{"compound": "sinoite (Si₂N₂O)", "system": "v_Si-v_O, charge -3, spin 1/2, about C1 symmetry, nucleus: O with 2 Si at 1.63 Å, 3.75 Å from the atom with the most spin", "method": "r2SCAN on HSE06 geometries", "remark": "in a test radical the isotropic part was over 25% off the all-electron value", "isotropic ¹⁷O hyperfine constant A_iso [MHz]": -5.12, "uniaxial hyperfine constant b of the oxygen-17 nucleus (A∥ = a + 2b) [MHz]": -0.37}